Calculated properties

Crystal; Space group; Case; Functional; Remark; Result
amorphous In-Ga oxide (In:Ga = 1:1); -; O atom (bonded to 2 In and 1 Ga at 1.86 to 2.22 Å), defect-free, quenched sample 2; r²SCAN; "such values missed their lab check; a learned potential made the glass"; "C_Q (e²qQ/h) of ¹⁷O 5.22 MHz; EFG asymmetry parameter η 0.12"
amorphous In-Ga-Zn-O (In:Ga:Zn = 2:2:1); -; "O atom (bonded to 3 In and 1 Zn; 3.22 Å from the defect) at interstitial H (charge +1; as a hydroxyl; nearest metals Zn at 2.5 Å, Zn at 2.6 Å, Ga at 2.7 Å, In at 2.7 Å and In at 2.9 Å)"; r²SCAN; "such values missed their lab check; a learned potential made the glass"; "C_Q (e²qQ/h) of ¹⁷O 2.64 MHz; EFG asymmetry parameter η 0.65"
amorphous In2O3; -; "11 O atoms (those within 4 Å of the defect) at an O vacancy (charge +2; the missing O was bonded to 4 In; nearest metals In at 2.5 Å, In at 2.6 Å, In at 2.6 Å, In at 2.8 Å and In at 3.3 Å)"; r²SCAN; "not checked against measurements; a learned potential made the glass; without the cell's charged background, about 0.2 eV higher per unit of positive charge"; average initial-state O 1s core-level binding energy shift relative to the same atoms in the defect-free structure 0.14 eV
two-atom system of uncharged Ge and Hf in free space; -; lowest state found, a positive value means Hf is the positive end of the dipole; scalar-relativistic r2SCAN; -; "electric dipole moment μ(r = 0.35 Å) -0.72 D; electric dipole moment μ(r = 0.4 Å) 1.50 D; electric dipole moment μ(r = 0.45 Å) 2.90 D; electric dipole moment μ(r = 0.5 Å) 3.26 D; electric dipole moment μ(r = 0.6 Å) 4.88 D; electric dipole moment μ(r = 0.7 Å) 4.34 D"
silicon; Fd-3m, no. 227; Si recoil, primary knock-on atom with 4 bonds to Si, directed along [-1 -0.52 -0.09], 43° from head-on with a bonded neighbor, aimed 1.2 Å wide of the Si atom 3.7 Å ahead, 144-atom system at 0 K; r2SCAN molecular dynamics; -; "max. KE of any other atom (E_PKA = 6.91 eV) 2.9 eV; max. KE of any other atom (E_PKA = 8.29 eV) 2.2 eV; max. KE of any other atom (E_PKA = 9.95 eV) 2.1 eV; max. KE of any other atom (E_PKA = 11.9 eV) 2.5 eV; max. KE of any other atom (E_PKA = 14.3 eV) 2.6 eV; max. KE of any other atom (E_PKA = 17.2 eV) 3.0 eV"
formation of [VO2(C2H3O2)(OH)]⁻ and H2O from [VO2(OH)2]⁻ and C2H4O2 in aqueous media; -; ligand, in any protonation state: acetate; PBE0-D3(BJ)/SMD//B3LYP-D4 with 12 explicit outer waters; not checked against measurements, and ωB97M-V/SMD's mean absolute error on binding constants is 1.8 log units; log K at 25 °C -1.6
a-Si3N4 with 4.3 NH2/nm² and 4.3 NH/nm²; -; "reaction Ru(PhEt)(Et-chd) → Ru(PhEt)* + Et-chd (Ru(PhEt)(Et-chd) = (1-ethyl-1,4-cyclohexadiene)(ethylbenzene)ruthenium) at a full inhibitor layer of acetic acid (bound by AcOH + NH2* → C2H3O2* + NH3; 4.3 per nm²), 1.16 nm² supercell, gas pressure 10 Pa"; transition-state theory on HSE06-D3(BJ)//r2SCAN+rVV10; "not checked against measurements; crowded by its periodic images; from a constrained structure, not a true saddle; its edge-sharing tetrahedra may be unusually reactive; one patch of a glass that a learned potential made; the products lie above the transition state; the slab has a lower form; with estimated vibrations"; log10 k_fwd (k_fwd in s⁻¹, adsorbed reactant) at 250 °C -10.2
amorphous InGaZnO4; -; "O atom (bonded to 1 In, 1 Ga and 1 Zn; 3.94 Å from the defect) at an O vacancy holding two H (charge 0; as one H on metal and a hydroxyl; the missing O was bonded to 3 In; nearest metals In at 2.0 Å, In at 2.1 Å, In at 2.3 Å, Zn at 3.0 Å and Zn at 3.2 Å)"; HSE06 on r2SCAN geometries; "such values missed their lab check; a learned potential made the glass; it may ionize in a larger cell; includes a lasting rearrangement of the glass"; C_Q (e²qQ/h) of ¹⁷O 4.06 MHz